DFT results

| Crystal | Space group | System | Theory | Remark | Result |
|---|---|---|---|---|---|
| Ni₂Al₃ | P3̄m1, #164 | tungsten diffusing by the vacancy mechanism, Ni-site substitutional–vacancy pair, vacancy also on the Ni site | RPBE on r2SCAN geometries | not checked against measurements | solute–vacancy binding energy (positive = attractive) 0.74 eV |
| hydroxylated (001) face of monoclinic-phase ZrO₂ bearing 7.5 bridging OH groups per square nanometer | - | Hf atom (in C6H16HfN2; bonded to 2 N, and to 3 O of the surface) of the adsorbed product of the step O-H* + O-Hf(NEtMe)3* → (O)2Hf(NEtMe)2* + HNEtMe (earlier: Hf(NEtMe)4 binds at O-H and loses NEtMe as HNEtMe), adsorbed at an areal density of 0.93/nm² | r2SCAN on r2SCAN+rVV10 geometries | the product may have lower forms | Q_Bader of Hf (ground state) 2.46 e; Q_Bader of Hf (final state, incl. core-hole charge) 2.54 e; ΔN_Bader of the adsorbate (core-hole state minus ground state, overestimates charge transfer) 0.48 |
| monoclinic HfO₂ | P2₁/c, #14 | Sc_Hf-Ta_Hf complex, charge 0, atom: Sc with 7 O at 2.05 to 2.30 Å, part of the defect | HSE06 ΔSCF on r2SCAN geometries | such values missed their lab check, which had only other elements | Sc 2p BE shift referenced to the scandium-on-hafnium defect with charge -1 0.33 eV |
| Mo | Im3̄m, #229 | periodically ordered alloy containing 1 Sb_Mo per 16 Mo lattice sites, Mo₁₅Sb (Pm-3m), neutral cell, [100] uniaxial tension with lateral and shear stresses relaxed | r2SCAN | - | interatomic distance for the most elongated Mo–Mo neighbor pair under 0% tensile strain 3.228 angstrom; interatomic distance for the most elongated Mo–Mo neighbor pair under 1% tensile strain 3.264 angstrom; interatomic distance for the most elongated Mo–Mo neighbor pair under 2.5% tensile strain 3.318 angstrom; interatomic distance for the most elongated Mo–Mo neighbor pair under 5% tensile strain 3.412 angstrom; interatomic distance for the most elongated Mo–Mo neighbor pair under 7.5% tensile strain 3.507 angstrom; interatomic distance for the most elongated Mo–Mo neighbor pair under 10% tensile strain 3.604 angstrom |
| reaction cyclo[CH2CH2CHCHCH]* → CpH* + H* on Al/Cu-terminated η2-CuAl(001) (axes b < c < a) | - | - | rev-vdW-DF2 | this method missed its lab check | energy barrier for the surface reaction from the adsorbed initial state 1.12 eV |
| a-GaZnO (Ga:Zn = 2:1) | - | O atom (bonded to 2 Ga and 1 Zn; 2.87 Å from the defect) at interstitial H (charge +1; as a hydroxyl; nearest metals Ga at 2.3 Å, Zn at 2.6 Å, Zn at 2.6 Å, Ga at 3.1 Å and Zn at 3.1 Å) | HSE06 on r2SCAN geometries | such values missed their lab check; a learned potential made the glass; the sign means little, as η is near 1 | C_Q(¹⁷O) 5.03 MHz |
| bare (100) face of TiN | - | surface Ti atom (bonded to 5 N, and to S of the adsorbate; 0.4 Å above the adsorbate-free surface's top heavy atom) beside adsorbed atomic S, adsorbed at an areal density of 0.86/nm² | PBEsol ΔSCF on r2SCAN+rVV10 geometries | its lab check passed, but had no case like this; a bond of the surface opens | Ti 2p3/2 binding energy shift relative to the substrate peak 0.31 eV |
| single added Mo atom in borophosphosilicate glass of composition B:P:Si = 3:2:14 | - | +1 charge state, average over supercells | HSE06 on r2SCAN geometries | not checked against measurements; the glass is a bond-switching model; an electronic state is unsure | diffusion barrier for 10 Å of travel starting at the global-minimum site 2.24 eV |
| reaction H₂O₂ + Ti(OH)₃(OTiF₂(OH)) → TiF₂(OH)(OOH) + Ti(OH)₄ in aqueous solution | - | in pure water, 1 M undissociated molecules, continuum solvation only | LC-ωPBE-D3(BJ)/SMD//B3LYP-D4 | checked against only a few measurements | free energy of reaction ΔG_r (T = 25 °C) 14.5 kJ mol⁻¹ |
| bare MgO(100) | - | reacted hexafluoroacetylacetone (enol) (split into C5HF6O2 (on Mg) and H (on O)), coverage 0.71 per nm² | r2SCAN on r2SCAN+rVV10 geometries | other products may be lower | vacuum level with the adsorbate relative to that of the adsorbate-free surface 0.51 eV |
| a-InZnO (In:Zn = 1:3) | - | O atom (bonded to 1 In and 3 Zn; to 1 In and 2 Zn without the defect; 3.43 Å from the defect) at an O vacancy holding one H (charge -1; as H on metal; the missing O was bonded to 1 In and 3 Zn; nearest metals Zn at 1.9 Å, Zn at 2.0 Å, Zn at 2.1 Å, In at 2.2 Å and Zn at 3.1 Å) | HSE06 on r2SCAN geometries | such values missed their lab check; a learned potential made the glass; it may ionize in a larger cell; metals trap two of the electrons, and in HSE06 such forms are almost never as stable as charge +1 | C_Q(¹⁷O) 2.54 MHz |
| gas-phase ligand exchange between BHCl₂ and AlH₃ to form BH₂Cl and AlH₂Cl | - | - | PW6B95-D3(BJ)//ωB97X-D3(BJ) | not checked against measurements | reaction enthalpy ΔH_r (298 K) -72.7 kJ mol⁻¹ |